formula  symmetry  functional  result
KBSe3  No. 9  HSE06  calculated smallest direct gap 2.49 eV
C5H6OS2  P21  r2SCAN+D4  enthalpy of formation -0.1 eV per atom
Ir2BiSbS2  No. 4  r2SCAN+rVV10  modulus of rigidity 92 GPa; E 229 GPa
Os3ReHf4  No. 139  r2SCAN  cell volume per atom 17 A^3/atom